DFT results

[r2SCAN+U] SrAg2CrF8 [P2/m]: magnetic moment = 0.17 μB/atom